Simulation summary

Q: What does r2SCAN+U give for Cu₂B₂O₅ [P1̄]?
A: The average volume per atom is 9.8 Å3/atom.